the reaction Rh(CH2CHCH2)(CO)2* + O* → Rh(CH2CHCH)(CO)2* + OH* on Rh(111) precovered with 7.9 O per nm², 1.01 nm² cell
functional: RPBE//rev-vdW-DF2
remark: the layer rearranges into a higher form than its reference, and a lower one may exist; the search may have missed a lower arrangement of the layer
E_a relative to separately adsorbed reactants: 1.72 eV
change in apparent activation energy relative to the clean surface, both measured from the gas phase: 2.71 eV